crystal; system; theory; cell volume normalized per cation site [Å3]; ratio of lattice constants c/a
Al0.67Sc0.33N:B (12.5 cat%), layered hexagonal structure with the layers fixed flat; stress-free, Al26Sc16B6N48 SQS supercell, one configuration; r²SCAN+rVV10; 21.80; 1.328